## CdTe (F-43m), in tension along [210], other stresses relaxed
r2SCAN results
bond distance r_Cd–Te (bond with the largest elongation, ε_tensile = 0%): 2.838 Å
bond distance r_Cd–Te (bond with the largest elongation, ε_tensile = 1%): 2.842 Å
bond distance r_Cd–Te (bond with the largest elongation, ε_tensile = 2.5%): 2.848 Å
bond distance r_Cd–Te (bond with the largest elongation, ε_tensile = 5%): 2.862 Å
bond distance r_Cd–Te (bond with the largest elongation, ε_tensile = 7.5%): 2.879 Å
bond distance r_Cd–Te (bond with the largest elongation, ε_tensile = 10%): 2.899 Å